DFT results

## Ag2MgSiSeTe3 (Cm)
DFT (PBEsol) results
average nearest-neighbor distance at the 4-coordinate Mg site: 2.785 Å

## SnMg2O4 (C2/m)
DFT (r2SCAN) results
average nearest-neighbor distance at the 4-coordinate Mg site: 1.994 Å

## C2MgN2Se2 (P2_1/c)
r2SCAN+D3(BJ) results
average nearest-neighbor distance at the 4-coordinate Mg site: 2.371 Å

## Zn6Mg2SeSTe6 (Cm)
hybrid DFT (HSE06) results
average nearest-neighbor distance at the 4-coordinate Mg site: 2.630 Å

## Mg4Hg2S2Te3Se (Cm)
DFT (r2SCAN) results
average nearest-neighbor distance at the 4-coordinate Mg site: 2.638 Å

## CdMg4Se3Te2 (Cm)
DFT (r2SCAN) results
average nearest-neighbor distance at the 4-coordinate Mg site: 2.653 Å

## MgCd5S3Te3 (Cm)
hybrid DFT (HSE06) results
average nearest-neighbor distance at the 4-coordinate Mg site: 2.610 Å

## MgAg2SiS2Se2 (C2)
DFT (r2SCAN) results
average nearest-neighbor distance at the 4-coordinate Mg site: 2.541 Å

## CuMgAlSe3 (Cm)
hybrid DFT (HSE06) results
average nearest-neighbor distance at the 4-coordinate Mg site: 2.561 Å

## Mg3Pb3S2Se4 (Cm)
DFT (r2SCAN) results
average nearest-neighbor distance at the 4-coordinate Mg site: 2.568 Å

## Cd2Mg3S2Te3 (Cm)
DFT (r2SCAN) results
average nearest-neighbor distance at the 4-coordinate Mg site: 2.676 Å